Simulation summary

* TiSn$_3$S$_5$Se$_3$ in No. 1, neutral sulfur vacancy defect (site 3 of 5), 24-atom supercell: optB88-vdW density of states within about 0.4 eV of the Fermi level 0.226 states/eV per atom
* AuSn3Te4 in R3m, neutral C interstitial, 32-atom cell: HSE06 density of states within about 0.4 eV of the Fermi level 0.335 states/eV per atom
* Ba$_2$IrPtGe in No. 129, neutral iridium vacancy defect, 30-atom supercell: rev-vdW-DF2 density of states within about 0.4 eV of the Fermi level 0.442 states/eV per atom
* Ti$_4$MoBi in No. 12, antimony replacing bismuth, 1 in every 6 substituted: vdW-DF3-opt2 density of states within about 0.4 eV of the Fermi level 0.906 states/eV per atom
* HfZrMo2Si2 in Pmn21: HSE06 density of states within about 0.4 eV of the Fermi level 0.340 states/eV per atom
* CeMnSi in P4/nmm, Ga substituting for Si, 1 in 8: r2SCAN+SOC density of states within about 0.4 eV of the Fermi level 1.750 states/eV per atom
* SrCa$_2$YPd in No. 10, gold replacing palladium, 1 in every 6 substituted: HSE06 density of states within about 0.4 eV of the Fermi level 0.772 states/eV per atom
* Y$_2$PtZn$_5$ in No. 11, gallium replacing zinc (9-fold site), 1 in every 20 substituted: HSE06 density of states within about 0.4 eV of the Fermi level 0.408 states/eV per atom
* TaPtZn$_2$ in No. 99: r2SCAN density of states within about 0.4 eV of the Fermi level 0.331 states/eV per atom
* RhZnSb in No. 216, neutral antimony vacancy defect, 24-atom supercell: r2SCAN+rVV10+SOC density of states within about 0.4 eV of the Fermi level 0.509 states/eV per atom
* CdRhF$_6$ in No. 148: PBEsol density of states within about 0.4 eV of the Fermi level 0.617 states/eV per atom, spin polarisation near the Fermi level -59.43 %, largest spin moment on one atom 0.580 μB
* LaNi$_6$Ge$_4$ in No. 187, indium replacing germanium (9-fold site), 1 in every 12 substituted: PBEsol density of states within about 0.4 eV of the Fermi level 0.594 states/eV per atom
* PdNi$_2$InSb in No. 156: optPBE-vdW density of states within about 0.4 eV of the Fermi level 0.532 states/eV per atom
* Ti2Mn2IrCoGe2 in P-4m2: PBEsol density of states within about 0.4 eV of the Fermi level 0.406 states/eV per atom
* Hf$_3$Zr$_3$NbN$_8$ in No. 166: PBEsol density of states within about 0.4 eV of the Fermi level 0.308 states/eV per atom
* Ir, yttrium at a substitutional site, 1 in every 27 substituted: HSEsol density of states within about 0.4 eV of the Fermi level 0.708 states/eV per atom
* BaRh2Zn in R-3m: LDA density of states within about 0.4 eV of the Fermi level 0.779 states/eV per atom
* Ca$_3$LaY$_3$Te$_8$ in No. 166: HSE06 density of states within about 0.4 eV of the Fermi level 0.290 states/eV per atom
* A15 Ta$_3$Sn, tungsten replacing tantalum, 1 in every 24 substituted: PBEsol density of states within about 0.4 eV of the Fermi level 0.952 states/eV per atom
* Y$_2$Pt$_3$AuGa$_4$ in No. 115, neutral platinum vacancy defect (4-fold site), 30-atom supercell: r2SCAN density of states within about 0.4 eV of the Fermi level 0.491 states/eV per atom
* TaNbSi in No. 69, molybdenum replacing tantalum, 1 in every 12 substituted: HSE06 density of states within about 0.4 eV of the Fermi level 0.478 states/eV per atom
* Ti$_2$Mo$_6$CN$_3$ in No. 5: PBEsol density of states within about 0.4 eV of the Fermi level 0.481 states/eV per atom
* 211 MAX phase Nb$_2$AlC, ruthenium replacing aluminum, 1 in every 8 substituted: PBEsol density of states within about 0.4 eV of the Fermi level 0.444 states/eV per atom
* Mo9NiSi6 in C2, neutral Ni-on-Mo antisite (6-fold site), 32-atom cell: r2SCAN density of states within about 0.4 eV of the Fermi level 0.547 states/eV per atom